Computed values

r2SCAN-L gives hafnium palladium phosphide (HfPd₂P₂) (#164) an average volume per atom of 16.5 Å^3/atom.
PBEsol predicts that the (112̄0) facet of hafnium tantalum carbide (Hf₂Ta₂C₃) (#160) (4.8 Å film) has an E_surf of 3.44 J m-2.
PBEsol predicts that the (0 1 0) facet of ordered AlAs₀.₅Sb₀.₅ (#166) (9.5 Å film) has an avg. NN distance rNN of 2.606 Å, a slab thickness between the outermost nuclei of 7.824 Å and a minimum distance between any two atoms of 2.519 Å.
optPBE-vdW predicts that Ni₈CuAu₂ intermetallic (#12) has a total magnetic moment per atom of 0.36 μB per atom.
SevenNet-0 (machine-learned potential) gives Ag₂SiTe₃ (#36) a B0 of 37 GPa.
HSE06 gives a Cu dopant on a Pd site (CuPd) in Rb₂PdCl₄F₂ (#12) (1 in 4) a computed width of the largest electronic gap close to EF of 0.960 eV, a computed electronic gap between occupied and empty levels of 0.620 eV, a net spin magnetic moment per cell of 1 μB and a maximum local spin moment of 0.666 μB.
r2SCAN predicts that the (1 1 0) facet of barium platinum antimonide (BaPt₂Sb₂) (#12) (14.3 Å film) has an electronic DOS in a window of about ±0.2 eV centered on the Fermi energy of 0.449 states/eV per atom.
r2SCAN predicts that a two-dimensional crystal of HfSTe has an electronic DOS in a window of about ±0.4 eV centered on the Fermi energy of 0.100 states/eV per atom.